DFT results

Formula & Space group & Case & Theory & Remark & Electron affinity (EA) [eV] & lab value \\
\hline
ZrLi2N2 (10-11) surface & P-3m1, no. 164 & 7.5 Å thick & r2SCAN meta-GGA & - & 2.12 & - \\
Bi3SbTe6 & - & neutral tellurium-site vacancy (V_Te) (site 5 of 6) in a sheet, calculated in a cell of 20 atoms & PBEsol+D3(BJ) & doubtful & 4.43 & - \\
GaIn2Al3Se6 & - & sheet & DFT (PBEsol) & doubtful & 3.75 & - \\
AlN & Fm-3m & (110) surface, 8.6 Å film & DFT (PBEsol) & - & 3.57 & AlN (phase not stated): electron affinity = 1.9 eV (clean surface, approximate) \\
ordered Hf0.5Ti0.5O2 (001) surface & P-421m, no. 113 & 18.5 Å thick & HSEsol & - & 1.98 & - \\
YNbO4 & P21 & (100) surface, 5.1 Å film & DFT (PBEsol) & - & 4.06 & - \\
Ga3PAs2 (100) surface & Imm2, no. 44 & 5.9 Å thick & DFT (PBEsol) & - & 4.93 & - \\
ordered Sr2Mg0.5Zn0.5N2 (100) surface & Cmmm, no. 65 & 8.1 Å thick & DFT (PBEsol) & - & 2.97 & - \\
ordered Hf0.5Ti0.5S3 & Pm, no. 6 & sheet, layer count 2 & r²SCAN+rVV10 & doubtful & 5.56 & - \\
Zn2PI & R3m, no. 160 & sheet, layer count 4 & HSE06+D3(BJ) & doubtful: the run may have ended in a false, metastable or unconverged electronic or spin state & 2.70 & - \\
SiO2 & I-4 & (110) surface, 18.8 Å film & DFT (PBE) & - & 4.33 & SiO2 (phase not stated): electron affinity = 0.9 eV \\
Ga3P2As (11-20) surface & P3m1, no. 156 & 7.8 Å thick & HSE06@PBE & - & 3.86 & - \\